At the B3LYP-D4/C-PCM level, the second intermediate in the aqueous cleavage of the Sn-O bond of Sn(OH)3-OZn(OH)(H2O)2 (a cluster model of an oxide of In, Ga, Zn or Sn, such as IGZO or ITO) by HF (3 further explicit waters, etchant at 1 mol/L, a path on which the metal first binds the new group; at this point: with the bond whole and a new group other than water on the metal) shows a d(Sn–O) for the bond to the leaving group of 2.404 angstrom, a new Sn–F bond length of 2.016 angstrom and an angle of the new bond relative to the bond to the leaving group of 179 °.